Simulation summary

1. IrSi (Pnma), free-standing 0.81 nm diameter [100] nanowire, 20 atoms per repeat, as Ir10Si10: DFT (r2SCAN) (remark: not checked against measurements; partly reconstructed from the ideal cut) per-atom excess energy E_exc vs. bulk (0 K) 0.931 eV/atom, surface excess energy based on nominal area at 0 K 2.12 J/m2